DFT results

Q: What does r2SCANh give for chalcopyrite SnMgP2?
A: The calculated minimum vertical band gap is 2.249 eV.

Task: estimate the HSE06 result for ordered Mg0.5Zn0.5Te (R3m).
Answer: calculated minimum vertical band gap 2.260 eV

Task: estimate the TPSS result for ordered Sn0.125Si0.875 (P-4m2) (under biaxial strain of +1% in the (001) plane).
Answer: calculated minimum vertical band gap 0.377 eV

Q: What does HSE06 give for KF3 (R-3m)?
A: The calculated minimum vertical band gap is 4.594 eV.

Q: What does HSE06 give for Ga2Os (I4/mmm) (constrained to the OsAl2 lattice)?
A: The calculated minimum vertical band gap is 1.802 eV.

Q: What does HSE06 give for GaInLi2Se4 (I-4) (at p = 8 GPa)?
A: The calculated minimum vertical band gap is 3.316 eV.

Task: estimate the M11 result for SnCa2Te3 (P-3m1).
Answer: calculated minimum vertical band gap 5.980 eV

Q: What does r2SCAN+D3(BJ) give for K2YBiS4 (P2/m) (+2.25% uniaxial strain along [100])?
A: The calculated minimum vertical band gap is 2.706 eV.